[HSE06@PBE] alpha-lithium metaaluminate, neutral O vacancy (V_O), 28-atom cell: calculated largest energy gap near the Fermi level = 5.498 eV, calculated electronic gap between occupied and empty levels = 5.498 eV
[DFT (LDA)] GeSi2C2Sn (P3m1), B on the C site (B_C) (next to 4 Si), 1 in 8: D(E) averaged from about 0.4 eV below to about 0.4 eV above E_F = 0.076 states/eV per atom